rhombohedral Sb (space group R-3m), -0.5% uniaxial strain along [11-20] / DFT-PBEsol / energy relative to the unstrained structure 0.183 meV per atom / longitudinal stress in uniaxial tension (+) or compression (−) -0.294 GPa